Calculations on Mn<sub>3</sub>BiN in P-4m2, no. 115 with r²SCAN yield an E<sub>form</sub> of -0.23 eV/atom.

With r²SCAN+rVV10, we obtain for (H<sub>3</sub>O)<sub>2</sub>LiAl<sub>3</sub>F<sub>12</sub> in R-3m, no. 166 an E<sub>form</sub> of -2.79 eV/atom.

Calculations on KAcTe<sub>2</sub> in Fm-3m, no. 225 with r²SCANh yield an E<sub>form</sub> of -1.65 eV/atom.

Calculations on Cr<sub>3</sub>AsS<sub>7</sub> in R3, no. 146 with r²SCAN yield an E<sub>form</sub> of -0.61 eV/atom.